Computed values

Calculations on Zn2SnSiN4 (110) (Pc, #7) with DFT (r2SCAN) (remark: may be polar) yield a specific surface energy of 1.78 J m⁻².